Computed values

Compound; Space group; System; Theory; Result
WCo6Al5; Cmmm; spins alternating (001) planes; v2-sregTM; "electronic DOS in a window of about ±0.4 eV centered on the Fermi energy 0.510 states/eV per atom; maximum local spin moment 0.707 Bohr magnetons"
V3Nb3Ge2Si; P-62m; no spin; LAK; electronic DOS in a window of about ±0.4 eV centered on the Fermi energy 0.991 states/eV per atom
Zn4Ni8Ti2ScZr; I4/mmm, no. 139; -; DFT (r2SCAN); electronic DOS in a window of about ±0.4 eV centered on the Fermi energy 0.720 states/eV per atom
PdNiPt8La2; P-6m2, no. 187; -; DFT (r2SCAN); electronic DOS in a window of about ±0.4 eV centered on the Fermi energy 0.696 states/eV per atom
Ti12CO3N2; Cmm2; at 10 GPa; DFT (LDA); electronic DOS in a window of about ±0.4 eV centered on the Fermi energy 0.534 states/eV per atom
In2Ir; Fddd, no. 70; -2.25% uniaxial strain along [100]; DFT-PBEsol; "electronic DOS in a window of about ±0.4 eV centered on the Fermi energy 0.516 states/eV per atom; energy difference ΔE with respect to the unstrained lattice 4.582 meV/atom; σ_uniaxial (tensile > 0) -3.261 GPa"
Pt2Zr2Se5Te3; Pm, no. 6; +1.6% uniaxial strain along [100]; DFT (LDA); electronic DOS in a window of about ±0.4 eV centered on the Fermi energy 0.292 states/eV per atom
Pt4Zr2HfGe4; Immm, no. 71; on the lattice of HfZr2Ni4Ge4; DFT (LDA); electronic DOS in a window of about ±0.4 eV centered on the Fermi energy 0.290 states/eV per atom
WNb11; Immm, no. 71; at 5 GPa; DFT (r2SCAN); electronic DOS in a window of about ±0.4 eV centered on the Fermi energy 1.244 states/eV per atom
Nb2V9; C2/m, no. 12; at 6 GPa; vdW-DF3-opt2; electronic DOS in a window of about ±0.4 eV centered on the Fermi energy 1.556 states/eV per atom
Pd2Co; C2/m, no. 12; spins alternating (010) planes; HSE12s; "electronic DOS in a window of about ±0.4 eV centered on the Fermi energy 0.277 states/eV per atom; maximum local spin moment 2.669 Bohr magnetons"
Bi3Ba6N2; I4/mmm, no. 139; +2% uniaxial strain along [110], other dimensions held; DFT (r2SCAN); "electronic DOS in a window of about ±0.4 eV centered on the Fermi energy 1.214 states/eV per atom; energy difference ΔE with respect to the unstrained lattice 2.557 meV/atom; σ_uniaxial (tensile > 0) 0.990 GPa"